According to r2SCAN molecular dynamics, the C primary knock-on atom (PKA) in SiC (F4̄3m) (primary knock-on atom with 4 bonds to Si, directed along [0.32 -0.48 1], 26° from head-on with a bonded neighbor, aimed 0.8 Å wide of the Si atom 1.7 Å ahead, 184-atom system at 0 K) (remark: not checked against measurements) has an E_stored (relaxed defects, E_PKA = 39.1 eV) of 11.66 eV and an E_stored (relaxed defects, E_PKA = 42.8 eV) of 11.71 eV. According to RPBE on r2SCAN geometries, a recoiling N atom in Si3N4 (β-Si3N4 structure, on a threefold axis, bonded to 3 Si, 182-atom cell at 0 K, kicked about 3° off [0001], 87° from pointing at a bonded neighbour, on a line that passes 0.1 Å from the N atom 2.9 Å ahead, one trajectory after a recoil of 17.2 eV) (remark: not checked against measurements) has a stored energy E_stored of the displacement damage after structural relaxation of 9.87 eV. At the HSE06 on r2SCAN geometries level, a recoiling Ge atom in SiGe (F-43m) (bonded to 4 Si, 144-atom cell at 0 K, kicked about 3° off [100], 52° from pointing at a bonded neighbour, on a line that passes 1.8 Å from the Si atom 4.2 Å ahead, one trajectory after a recoil of 17.2 eV) (remark: not checked against measurements) shows a stored energy E_stored of the displacement damage after structural relaxation of 7.12 eV. At the r²SCAN level, the Al primary knock-on atom (PKA) in Al₂O₃ (corundum, CN = 6 (O), 190 atoms, 0 K, one run with E_PKA = 17.2 eV, direction [0.05 0.95 -1 -0.04], 38° off a PKA-to-ligand vector, impact parameter b = 0.8 Å to O 4.3 Å ahead) (remark: not checked against measurements) shows a stored energy E_stored of the displacement damage after structural relaxation of 6.00 eV. At the r²SCAN level, the O primary knock-on atom (PKA) in HfO₂ (monoclinic baddeleyite structure, axes a < b < c, β = 99°, bonded to 3 Hf, 192-atom cell at 0 K, kicked along [0.79 -1 0.68], 33° from pointing at a bonded neighbour, on a line that passes 1.0 Å from the O atom 2.6 Å ahead, one trajectory after a recoil of 29.7 eV) (remark: not checked against measurements) shows a stored energy E_stored of the displacement damage after structural relaxation of 5.11 eV. At the RPBE on r2SCAN geometries level, a recoiling O atom in Si2N2O (sinoite structure, axes c < b < a, bonded to 2 Si, 200-atom cell at 0 K, kicked along [0.34 -0.12 -1], 70° from pointing at a bonded neighbour, on a line that passes 0.9 Å from the N atom 3.4 Å ahead, one trajectory after a recoil of 10.9 eV) (remark: not checked against measurements) shows a stored energy E_stored of the displacement damage after structural relaxation of 6.38 eV. According to r²SCAN, the C primary knock-on atom (PKA) in C (Fd3̄m) (E_PKA = 46.9 eV, one run, T = 0 K, 184 atoms, CN = 4 (C), initial velocity along [0.69 1 -0.38], 54° off the PKA→bonded neighbor vector, impact parameter b = 0.8 Å to C 4.3 Å ahead) (remark: not checked against measurements; run without spin, though a magnetic state lies lower) has a stored energy E_stored of the displacement damage after structural relaxation of 19.00 eV. According to RPBE on r2SCAN geometries, a recoiling N atom in AlN (P63mc) (wurtzite structure, bonded to 4 Al, 192-atom cell at 0 K, kicked along [0.45 -1 0.55 0.56], 32° from pointing at a bonded neighbour, on a line that passes 1.0 Å from the Al atom 1.6 Å ahead, one trajectory after a recoil of 22.6 eV) (remark: not checked against measurements) has a stored energy E_stored of the displacement damage after structural relaxation of 9.09 eV.